compound, symmetry, case, measured, theory, remark, result
Ru3Rh(001), Cmcm, 6.5-Å-thick slab, -, PBEsol, -, electron work function 5.31 eV
SrCaAl2O6, P4/mmm, "neutral missing O atom (site 1 of 2), 30-atom cell, μi = μi(pure element)", -, MACE-MPA-0 (machine-learned potential), -, E_form -0.05 eV
IrPtGe2(010), Pmc21, 6.3-Å-thick slab, -, PBE, -, E_surf 1.64 J/m^2
Sb3GaSe4Te2, Cm, -, -, r²SCAN+D3(BJ), -, average layer spacing d_avg 9.679 Å
CsCrS2, R-3m, "Sb substituting for S, 1 in 14", -, PBEsol, "doubtful: the moment doesn't fit the electron count, so bands are partly filled on this k-mesh", total spin moment per cell 20.15 μ_B; largest atomic spin magnetic moment 2.727 μ_B
ScGaAl2N4, Pm, -, -, PBE, -, theoretical largest gap near EF 3.083 eV; theoretical highest occupied to lowest unoccupied eigenvalue gap 3.083 eV
Na2TaNbO6, R3, -, -, PBEsol, -, formation energy -2.73 eV atom⁻¹
GeSb2Te4, R3m, "atomically thin sheet, 1 monolayer", -, HSE06, "doubtful: the step to a band edge, which was taken from another method's bands, may not hold here", theoretical energy gap 0.66 eV
SrRu2As2, I4/mmm, "(100) surface, 8.3 Å film", -, LDA, doubtful: it includes the strain energy of another functional's geometry, E_surf 1.70 J/m^2
LaSc2BiO6, R3, "Zr incorporated on the Sc sublattice (site 2 of 2), 12.5% Zr-doped", -, revPBE, -, total spin moment per cell 1 μ_B; largest atomic spin magnetic moment 0.524 μ_B
ThO2, I4/mmm, "Cl incorporated on the O sublattice, -2% biaxial strain in the (001) plane, 1/16 doping", undoped ThO2 (Fm-3m): band gap 5.75 eV, AM05, -, theoretical largest gap near EF 3.993 eV; theoretical highest occupied to lowest unoccupied eigenvalue gap 0.000 eV
ZrTi5N6, P-3m1, "neutral missing Ti atom (site 1 of 3), 48 atoms per supercell", -, LDA, -, mean density of states in a window of roughly ±0.4 eV centred on EF 0.367 states/eV per atom
hexagonal FeTe(11-20), P63/mmc, 6.0-Å-thick slab, -, PBEsol, -, mean density of states in a window of roughly ±0.4 eV centred on EF 1.127 states/eV per atom; degree of spin polarisation around EF -42.64 %; largest atomic spin magnetic moment 1.878 μ_B
CdHgZnTe3(010), Imm2, 9.2-Å-thick slab, -, PBE, -, average distance from each atom to its closest neighbor 2.731 Å; film thickness (nucleus to nucleus) 7.393 Å; smallest interatomic separation 2.623 Å
NaLiCuW2O8, P1, -, -, PBE, -, cell volume per atom 12.0 Å^3/atom
Pt2Ag2MgPb, Imm2, -, -, LDA, -, cell volume per atom 18.1 Å^3/atom
Ca4P2O(100), I4/mmm, 4.5-Å-thick slab, -, PBE, -, E_surf 0.66 J/m^2
Mn2IrGe, F-43m, "Sb incorporated on the Ge sublattice, 12.5% Sb-doped", -, r2SCAN, -, mean density of states in a window of roughly ±0.4 eV centred on EF 0.826 states/eV per atom; degree of spin polarisation around EF -39.64 %; total spin moment per cell 55.4 μ_B; largest atomic spin magnetic moment 3.405 μ_B
Ca3GeO, Imma, "Bi incorporated on the Ge sublattice, on 1 of 6 sublattice sites", -, PBEsol, -, theoretical highest occupied to lowest unoccupied eigenvalue gap 0.000 eV
MgCdSn2O6, Cm, -, -, PBE, doubtful, static relative permittivity 11.5
MnFe3Co2Ni10, Pmm2, dopants far apart, -, r2SCAN, doubtful: it includes the strain energy of another functional's geometry, pair association energy (negative favors association) -0.277 eV
SrMg2CO, P3m1, -, -, HSE06, -, theoretical energy gap 0.23 eV
anatase-type SnO2, -, "neutral missing Sn atom, O-rich environment, 30 atoms per supercell", -, PBEsol, doubtful: it includes the strain energy of another functional's geometry, E_form 7.01 eV
rock-salt HfN(001), -, 13.5-Å-thick slab, -, PBE, -, mean density of states in a window of roughly ±0.2 eV centred on EF 0.273 states/eV per atom
Sn2SSe3, P3m1, "P substituting for S, 1 in 4", -, LDA, doubtful, total spin moment per cell 0.003 μ_B; largest atomic spin magnetic moment 0.000 μ_B
Ta2Ag3W3, R-3m, -, -, PET-OMat-S (machine-learned potential), doubtful: the cell and its end members may not have kept one structure, mixing energy relative to Ta5W3 and Ag5W3 in the Im-3m structure 145.3 meV atom⁻¹
Ge3Si3N8, R3, "neutral N interstitial, 28-atom cell", -, PBE, -, total spin moment per cell 1 μ_B; largest atomic spin magnetic moment 0.303 μ_B
KAuS(100), Cmcm, 12.5-Å-thick slab, -, HSE06@PBE, -, theoretical energy gap 2.97 eV
ordered SrSe0.5S0.5, P4/mmm, -, -, PBE, -, static relative permittivity 12.6
2H-WS2, P63/mmc, "neutral S vacancy, 24-atom cell, W-rich", -, r²SCAN+D3(BJ), -, E_form 2.06 eV
In3Al2BP3Sb3, P31m, -, -, PBEsol, -, formation energy -0.08 eV atom⁻¹
Ta, Im-3m, "(110) surface, 11.6 Å film", -, PBEsol, -, average distance from each atom to its closest neighbor 2.781 Å; film thickness (nucleus to nucleus) 9.085 Å; smallest interatomic separation 2.767 Å